DFT results

- LiYS<sub>2</sub> (space group I4<sub>1</sub>/amd): HSE06 (remark: doubtful: it includes the strain energy of another functional's geometry) formation enthalpy -2.0 eV atom⁻¹
- Sr2OIBr (space group Ima2): r2SCAN formation enthalpy -2.6 eV atom⁻¹
- Cu2MnSiSe4 (space group I-42m): PBEsol formation enthalpy -0.3 eV atom⁻¹
- GaAl<sub>4</sub>N<sub>5</sub> (space group Immm): PBEsol formation enthalpy -1.2 eV atom⁻¹
- NbZrMo<sub>4</sub> (space group F-43m): HSE06 formation enthalpy 0.0 eV atom⁻¹
- NbPtCu<sub>4</sub> (space group F-43m): MS-PBEl formation enthalpy -0.2 eV atom⁻¹
- Al<sub>5</sub>P<sub>3</sub>Sb<sub>2</sub> (space group R3m): PBEsol formation enthalpy -0.3 eV atom⁻¹
- magnesium thioaluminate (space group P-42m): PBEsol formation enthalpy -1.2 eV atom⁻¹
- Mo2Ni (space group I4/mcm): r2SCAN formation enthalpy 0.1 eV atom⁻¹
- Ca<sub>2</sub>Hg<sub>2</sub>SiGe (space group P-6m2): r2SCAN formation enthalpy -0.5 eV atom⁻¹
- PdAuCuSn<sub>2</sub> (space group P3m1): BLYP formation enthalpy -0.1 eV atom⁻¹
- Be1 Hg1 S2 Se2 Zn2 (space group P2, monoclinic): LDA formation enthalpy -0.6 eV atom⁻¹
- LiC<sub>2</sub>O<sub>2</sub> (space group C2/m): r2SCAN formation enthalpy -1.2 eV atom⁻¹
- In<sub>2</sub>Sc<sub>3</sub>N<sub>5</sub> (space group C2/m): r2SCAN formation enthalpy -1.3 eV atom⁻¹
- Zn<sub>3</sub>Hg<sub>3</sub>Se<sub>5</sub>Te (space group P3m1): AM05 formation enthalpy -0.4 eV atom⁻¹
- TiV<sub>2</sub>C<sub>2</sub> (space group Immm): LDA formation enthalpy -0.7 eV atom⁻¹